When the (010) surface of Ba4Ag2N in P21/m (11.5 Å film) is calculated with r²SCAN, the mean distance to the nearest neighbour is 2.732 Å and the shortest distance between two atoms is 2.391 Å.
When the (11-20) surface of LiGeBiTe3 in P3m1 (4.3 Å film) is calculated with HSE06, the mean distance to the nearest neighbour is 2.780 Å, the distance between the film's outermost nuclei is 2.347 Å and the shortest distance between two atoms is 2.704 Å.
When ScCuOS(11-20) in R-3m (t$_{film}$ = 3.6 Å) is calculated with HSE06, the mean distance to the nearest neighbour is 2.077 Å, the distance between the film's outermost nuclei is 2.343 Å and the shortest distance between two atoms is 1.950 Å.
We ran r²SCAN on PdCu$_2$Sn$_4$(10-11) in R-3m (t$_{film}$ = 7.3 Å) and found that its mean distance to the nearest neighbour is 2.638 Å, its distance between the film's outermost nuclei is 5.613 Å and its shortest distance between two atoms is 2.572 Å.
We ran PBEsol on the (110) surface of La6CN2 in P-1 (6.2 Å film) and found that its mean distance to the nearest neighbour is 2.410 Å, its distance between the film's outermost nuclei is 4.785 Å and its shortest distance between two atoms is 2.328 Å.
When Fe$_3$Ir(100) in Pmmn (t$_{film}$ = 4.0 Å) is calculated with PBEsol, the mean distance to the nearest neighbour is 2.462 Å, the distance between the film's outermost nuclei is 2.319 Å and the shortest distance between two atoms is 2.436 Å.
We ran r²SCAN on TaV$_2$N(010) in C2/m (t$_{film}$ = 4.4 Å) and found that its mean distance to the nearest neighbour is 2.034 Å, its distance between the film's outermost nuclei is 2.283 Å and its shortest distance between two atoms is 1.975 Å.
When the (100) surface of ZrIr2In in I4/mmm (8.6 Å film) is calculated with r²SCAN, the mean distance to the nearest neighbour is 2.731 Å, the distance between the film's outermost nuclei is 7.306 Å and the shortest distance between two atoms is 2.624 Å.
When the (110) surface of Li2CdGeS4 in Pmn21 (10.2 Å film) is calculated with HSE06, the mean distance to the nearest neighbour is 2.293 Å, the distance between the film's outermost nuclei is 9.334 Å and the shortest distance between two atoms is 2.157 Å.
When Y$_3$Te$_2$S$_2$(001) in C2/m (t$_{film}$ = 7.2 Å) is calculated with r²SCAN, the mean distance to the nearest neighbour is 2.800 Å, the distance between the film's outermost nuclei is 5.609 Å and the shortest distance between two atoms is 2.703 Å.
When the (11-20) surface of In2Al2AsSb3 in P3m1 (8.8 Å film) is calculated with r²SCAN, the mean distance to the nearest neighbour is 2.619 Å, the distance between the film's outermost nuclei is 7.569 Å and the shortest distance between two atoms is 2.399 Å.
We ran r²SCAN on Ta$_2$MoFe(110) in Fm-3m (t$_{film}$ = 4.4 Å) and found that its mean distance to the nearest neighbour is 2.490 Å, its distance between the film's outermost nuclei is 2.236 Å and its shortest distance between two atoms is 2.450 Å.
When YNi$_2$Al$_2$(100) in I4/mmm (t$_{film}$ = 5.9 Å) is calculated with r²SCAN, the mean distance to the nearest neighbour is 2.472 Å, the distance between the film's outermost nuclei is 3.945 Å and the shortest distance between two atoms is 2.297 Å.
When CaNbO$_3$(001) in Pnma (t$_{film}$ = 8.2 Å) is calculated with r²SCAN, the mean distance to the nearest neighbour is 2.049 Å, the distance between the film's outermost nuclei is 7.232 Å and the shortest distance between two atoms is 1.852 Å.
We ran r²SCAN on Nb$_2$V$_3$Mo$_2$(10-11) in R-3m (t$_{film}$ = 11.2 Å) and found that its mean distance to the nearest neighbour is 2.575 Å, its distance between the film's outermost nuclei is 10.25 Å and its shortest distance between two atoms is 2.475 Å.
We ran HSE06 on Cd$_4$ZnS$_4$Te(11-20) in R3m (t$_{film}$ = 8.3 Å) and found that its mean distance to the nearest neighbour is 2.463 Å, its distance between the film's outermost nuclei is 7.703 Å and its shortest distance between two atoms is 2.269 Å.